DFT results

| formula | symmetry | case | method | remark | result |
|---|---|---|---|---|---|
| Rb4NaLiB2P4 | Cm | - | evGW0@r2SCAN | - | theoretical minimum vertical band gap 3.273 eV; median of the optical transition energies 5.916 eV |
| RuCrSb2 | Pmc2_1 | spins 90° spiral | PBEsol | - | mean nearest-neighbour distance 2.603 Å |
| Pb2Se3 | R-3m | - | LDA | - | density of states within about 0.2 eV of the Fermi energy 0.530 states/eV per atom |
| BaHfSe3 | P63/mmc | - | LAK | - | theoretical minimum vertical band gap 0.176 eV |
| Zn2Ga2S2Se3 | P-3m1 | - | SCAN+rVV10 | - | m_h* (harmonic average over directions) 0.499 m_e |
| B2 RuGa | - | -1.5% biaxial strain in the (001) plane | GW (G0W0@PBEsol) | - | density of states within about 0.2 eV of the Fermi energy 0.830 states/eV per atom; ⟨v_F⟩ 5.290 10⁵ m/s |
| ordered PbTe0.5Se0.5 | P4/mmm | on the lattice of Ba2TeSe | LDA | - | density of states within about 0.2 eV of the Fermi energy 0.648 states/eV per atom; ⟨v_F⟩ 3.577 10⁵ m/s |
| TiVGe2Si2 | F222 | - | r2SCAN | - | theoretical density 5.875 g/cm³; mean nearest-neighbour distance 2.539 Å; a-axis length 4.781 Å; lattice parameter b 8.295 Å; unit-cell parameter c 8.559 Å; mean distance between the vanadium site and the 10 closest atoms 2.680 Å |
| MgCuAlTe3 | Cm | - | B1WC | - | theoretical E_g 1.85 eV |
| CuTi | Pm-3m | on the lattice of CuHf | PBEsol | - | mean nearest-neighbour distance 2.764 Å; mean distance between the titanium site and the 8 closest atoms 2.764 Å |
| BS | Fmm2 | - | LDA | doubtful | conduction-band effective mass 0.58 m_e |
| Ca3Ga3Si2SbO14 | P321 | - | SevenNet-l3i5 (machine-learned potential) | - | c44 14.21 GPa; Poisson's ratio (Hill) 0.382; longitudinal wave speed c_L in a polycrystal 5.746 km/s; transverse sound velocity v_t of the polycrystalline aggregate 2.512 km/s; Debye temperature (elastic) 360.9 K |